DFT results

a-Al2O3/β-Ga2O3(-201), Ga atom (bonded to 5 O at 1.90 to 2.08 Å; 2.1 Å from the defect's centre; 7.0 Å into the β-Ga2O3 from the other interface) at an O vacancy (charge 0; 6.0 Å into the β-Ga2O3 from the interface) in a stack by HSE06 hybrid DFT (remark: one small model of the interface; the glass has partly ordered) -> net charge on Ga from ground-state IAO population analysis 1.06 e
Si3N4/GaN system (polar GaN orientations), Ga atom (bonded to 4 N at 1.94 to 1.97 Å; 3.6 Å from the defect's centre; 4.0 Å into the GaN from the interface at the N face (000-1) of GaN) at interstitial H (charge +1; 5.2 Å into the GaN from the interface at the N face (000-1) of GaN) in a stack by HSE06 hybrid DFT (remark: one small model of the interface) -> net charge on Ga from ground-state IAO population analysis 0.85 e
a-HfO2 on a-InGaZnO4, Ga atom (bonded to 5 O at 1.85 to 2.20 Å; 3.3 Å from the defect's centre; 4.1 Å into the amorphous InGaZnO4 from the interface) at interstitial H (charge +1; 6.8 Å into the amorphous InGaZnO4 from the interface) in a stack by HSE06 hybrid DFT (remark: one small model of the interface) -> net charge on Ga from ground-state IAO population analysis 1.05 e
a-Al2O3 on a-In3GaZn2O8, Ga atom (bonded to 4 O at 1.81 to 1.86 Å; 3.4 Å from the defect's centre; 0.2 Å into the amorphous In3GaZn2O8 from the interface) at an O vacancy with added NH (charge +6; 0.6 Å into the amorphous In3GaZn2O8 from the interface) in a stack by HSE06 hybrid DFT (remark: one small model of the interface; includes a wider rearrangement of the stack; an unsure alignment; atoms move off their sites; the passivant doesn't stay bonded at the defect) -> net charge on Ga from ground-state IAO population analysis 1.12 e
pseudomorphic Al0.25Ga0.75N on GaN(0001), Ga atom (bonded to 3 N at 1.87 Å; 2.4 Å from the defect's centre; 4.3 Å into the Al0.25Ga0.75N from the interface at the Ga face (0001) of GaN) at an N vacancy (charge +3; 3.5 Å into the Al0.25Ga0.75N from the interface at the Ga face (0001) of GaN) in a stack by HSE06 hybrid DFT (remark: one small model of the interface; the alloy is an ordered stand-in) -> net charge on Ga from ground-state IAO population analysis 0.89 e